LiAg3 [I4/mmm] (+0.5% biaxial strain parallel to (001)) was studied in revPBE+D3(BJ), where its density of electronic states g(E) within roughly 0.2 eV on either side of the Fermi level equals 0.289 states/eV per atom and its avg. Fermi velocity vF equals 10.87 10⁵ m/s.
Within DFT-PBEsol, Nb4VC2N3 [P-6m2] (-0.75% [11-20] uniaxial strain) is found to have a density of electronic states g(E) within roughly 0.2 eV on either side of the Fermi level of 0.485 states/eV per atom, a strain energy per atom of 0.887 meV atom⁻¹ and a stress along the uniaxial loading direction (positive for tension) of -3.464 GPa.
CdHg2 [P6/mmm] was studied in DFT (LDA) (remark: doubtful), where its density of electronic states g(E) within roughly 0.2 eV on either side of the Fermi level equals 0.276 states/eV per atom and its avg. Fermi velocity vF equals 9.550 10⁵ m/s.
Within revTPSS, GeBiInTe4 [I-4m2] is found to have a density of electronic states g(E) within roughly 0.2 eV on either side of the Fermi level of 0.327 states/eV per atom.
Within rev-vdW-DF2, WMnS2Se2 [P3m1] is found to have a density of electronic states g(E) within roughly 0.2 eV on either side of the Fermi level of 0.360 states/eV per atom, a spin polarisation of the electronic states near the Fermi level of 77.23 % and a maximum site-projected spin moment of 1.344 μ_B.
Within BLYP, B2 YZn is found to have a density of electronic states g(E) within roughly 0.2 eV on either side of the Fermi level of 1.173 states/eV per atom and an avg. Fermi velocity vF of 2.968 10⁵ m/s.
Pb2TiNbO6 [P4/mmm] was studied in DFT-PBEsol, where its density of electronic states g(E) within roughly 0.2 eV on either side of the Fermi level equals 0.242 states/eV per atom and its spin polarisation of the electronic states near the Fermi level equals 2.28 %.
Within MS2, Ca2CuO2Cl2 (calcium copper oxychloride) [I4/mmm] (+2% biaxial strain parallel to (001)) is found to have a density of electronic states g(E) within roughly 0.2 eV on either side of the Fermi level of 0.122 states/eV per atom.
Within PBEsol+D3(BJ), ordered InGa0.5Al0.5Se3 [R3] (-1.5% [11-20] uniaxial strain) (remark: doubtful: the k-mesh, or the interpolation on it, may be too coarse) is found to have a density of electronic states g(E) within roughly 0.2 eV on either side of the Fermi level of 0.017 states/eV per atom.
Within DFT (LDA), Ni2GaAs [Pmn21] (+2% uniaxial strain along [010]) is found to have a density of electronic states g(E) within roughly 0.2 eV on either side of the Fermi level of 0.395 states/eV per atom.
Within SCAN, LiAuSb [P4/nmm] is found to have a density of electronic states g(E) within roughly 0.2 eV on either side of the Fermi level of 0.478 states/eV per atom.
A free-standing 2D crystal of FeI2 (ferrous iodide) (ε_biax = +2% in plane) was studied in DFT (r2SCAN) (remark: not the ground state), where its density of electronic states g(E) within roughly 0.2 eV on either side of the Fermi level equals 1.039 states/eV per atom, its spin polarisation of the electronic states near the Fermi level equals -100 %, its maximum site-projected spin moment equals 3.530 μ_B, its strain energy per atom equals 5.540 meV atom⁻¹ and its mean normal membrane stress (tension positive) equals 0.903 N/m.
Within SCAN, AuCu3-type LaPd3 is found to have a density of electronic states g(E) within roughly 0.2 eV on either side of the Fermi level of 0.231 states/eV per atom and an avg. Fermi velocity vF of 7.878 10⁵ m/s.
Within PBE+D3(BJ), PdS2 (palladium disulfide) [P-3m1] is found to have a density of electronic states g(E) within roughly 0.2 eV on either side of the Fermi level of 0.328 states/eV per atom, an avg. Fermi velocity vF of 4.256 10⁵ m/s and an E − E(Pbca) of 57.24 meV atom⁻¹.
Within DFT-PBE, Pt2GeNi [Pmn21] (fixed Pt2GeSi cell) is found to have a density of electronic states g(E) within roughly 0.2 eV on either side of the Fermi level of 0.872 states/eV per atom.
Nb2CN [P4/nmm] was studied in DFT (LDA), where its density of electronic states g(E) within roughly 0.2 eV on either side of the Fermi level equals 0.417 states/eV per atom.
Within PBE+D3(BJ), CuCd4As3 [P-6m2] (at 6 GPa) is found to have a density of electronic states g(E) within roughly 0.2 eV on either side of the Fermi level of 0.335 states/eV per atom.
Within vdW-DF2, CuPt [P4/mmm] (at 6 GPa) (remark: doubtful) is found to have a density of electronic states g(E) within roughly 0.2 eV on either side of the Fermi level of 0.815 states/eV per atom.
Within GFN1-xTB (tight binding), SnSi3CGe3 [Pmm2] (-3.6% biaxial strain parallel to (001)) is found to have a density of electronic states g(E) within roughly 0.2 eV on either side of the Fermi level of 0.150 states/eV per atom, a strain energy per atom of 23.44 meV atom⁻¹ and a direction-averaged in-plane stress σip (positive for tension) of -5.251 GPa.
Within WC, MnFe4Co3 [Cmm2] is found to have a density of electronic states g(E) within roughly 0.2 eV on either side of the Fermi level of 1.066 states/eV per atom, a spin polarisation of the electronic states near the Fermi level of -10.72 % and a maximum site-projected spin moment of 2.597 μ_B.
Within DFT-PBE, PbSi3Ge4 [Pmm2] (remark: doubtful) is found to have a density of electronic states g(E) within roughly 0.2 eV on either side of the Fermi level of 0.057 states/eV per atom.
Within DFT-PBEsol, a sheet of VZrS4 is found to have a density of electronic states g(E) within roughly 0.2 eV on either side of the Fermi level of 0.533 states/eV per atom, a spin polarisation of the electronic states near the Fermi level of 69.55 % and a maximum site-projected spin moment of 0.890 μ_B.
Ba2BiTaO6 [P4/mmm] was studied in MS2, where its density of electronic states g(E) within roughly 0.2 eV on either side of the Fermi level equals 0.101 states/eV per atom.
Within DFT (r2SCAN), rock salt zirconium monosulfide is found to have a density of electronic states g(E) within roughly 0.2 eV on either side of the Fermi level of 0.624 states/eV per atom and an avg. Fermi velocity vF of 8.350 10⁵ m/s.